Computed values

We ran rev-vdW-DF2 on the reaction COH* → OH* + C* on Ru(0001) precovered with 9.8 O per nm² (1.02 nm² cell) (remark: the barrier may be too high, as the path starts above the reactants' lowest state) and found that its C-O distance in the transition state (breaking bond) is 2.42 Å, its magnitude of the transition state's imaginary frequency (rigid slab) is 144 cm-1, its net Bader charge on the adsorbate in the transition state is -0.79 e and its zero-point correction to the forward barrier is -0.08 eV.
When the surface reaction HCOOH_ads → HCO_ads + OH_ads on Ir(111) with a F precoverage of 11.6 × 10¹⁴ atoms/cm² (1.03 nm² surface supercell) is calculated with rev-vdW-DF2, the C-O distance in the transition state (breaking bond) is 1.99 Å, the magnitude of the transition state's imaginary frequency (rigid slab) is 301 cm-1, the net Bader charge on the adsorbate in the transition state is -0.26 e and the zero-point correction to the forward barrier is -0.08 eV.
When the splitting of CH3OH* into CH3* and OH* on the TaSi2(10-12) surface with silicon as the outermost layer is calculated with rev-vdW-DF2 (remark: a structure isn't fully relaxed; a lower path, on which other bonds change too, may exist), the C-O distance in the transition state (breaking bond) is 2.07 Å, the magnitude of the transition state's imaginary frequency (rigid slab) is 267 cm-1, the net Bader charge on the adsorbate in the transition state is -0.52 e and the zero-point correction to the forward barrier is -0.15 eV.
We ran rev-vdW-DF2 on CO* → C* + O* on Rh(211) and found that its C-O distance in the transition state (breaking bond) is 2.04 Å, its magnitude of the transition state's imaginary frequency (rigid slab) is 311 cm-1, its net Bader charge on the adsorbate in the transition state is -0.94 e and its zero-point correction to the forward barrier is -0.05 eV.